| crystal | space group | case | experiment | method | result |
|---|---|---|---|---|---|
| WGeSi | - | (110)-oriented film, ≈9-Å-thick layer | - | DFT-PBEsol | electron work function 4.5 eV |
| (11-20)-oriented ordered Sc0.5Al0.5N surface | P3m1 | film thickness 8.3 Å | - | DFT-PBE | IP 4.3 eV |
| In2Al2PSb3 | Pmm2 | - | - | DFT-PBEsol | a-axis length 4.380 Å; unit-cell parameter b 8.710 Å; cell length c 6.141 Å |
| (1 1 0)-oriented cubic GaN surface | - | film thickness 4.8 Å | GaN (P63mc): electron affinity 4.1 eV (n-type) | PW91 | CBM depth below vacuum 4.4 eV |
| (11-20)-oriented CSi3 surface | P3m1 | film thickness 6.7 Å | - | DFT-PBEsol | CBM depth below vacuum 4.6 eV |
| VTaSe4 | Cmmm | - | - | DFT-PBE | density of electronic states g(E) within roughly 0.2 eV on either side of the Fermi level 0.692 states/eV per atom; spin polarization near the Fermi level 74.02 %; maximum site-projected spin moment 1.593 μ_B |
| MgSe | - | (11-20)-oriented film, approximately 8 Å thick, with S on the outermost Se sites | - | r2SCAN+rVV10 | CBM depth below vacuum 2.9 eV |
| rhombohedral BiI3 | R-3 | two-dimensional crystal, 4-layer stack | - | PBE+D3(BJ) | CBM depth below vacuum 4.0 eV |